ZrMo2ReS8 (space group P3m1); LDA (remark: doubtful: it includes the strain energy of another functional's geometry); formation energy: -1.08 eV per atom
BiIn3Se3Te3, ultrathin sheet; WC (remark: doubtful: it includes the strain energy of another functional's geometry); formation energy: -0.30 eV per atom
PbCdSe2 (space group Cm); PBEsol; formation energy: -0.50 eV per atom
InNa7O4 (space group C2/m); revPBE (remark: doubtful: it includes the strain energy of another functional's geometry); formation energy: -0.86 eV per atom
InO3Sc (space group C2/m); SevenNet-0+D3(BJ) (machine-learned potential); formation energy: -2.60 eV per atom
GeO8SiZr2 (space group I-4); PBEsol; formation energy: -2.95 eV per atom
WMoSe2Te2 (space group P3m1); MACE-MPA-0 (machine-learned potential) (remark: doubtful: it includes the strain energy of another functional's geometry); formation energy: -0.36 eV per atom
C3Hf2Si3Sn2 (space group R3m); LDA; formation energy: 0.39 eV per atom
Ag2SrTa2Te7 (space group I4/mmm); PBEsol; formation energy: -0.17 eV per atom
Cu2MgO4 (space group Fd-3m); LDA (remark: doubtful); formation energy: -1.17 eV per atom
FeHgPr4 (space group F-43m); PBE; formation energy: -0.11 eV per atom
InB2N3 (space group C2/m); LDA (remark: doubtful: it includes the strain energy of another functional's geometry); formation energy: -0.80 eV per atom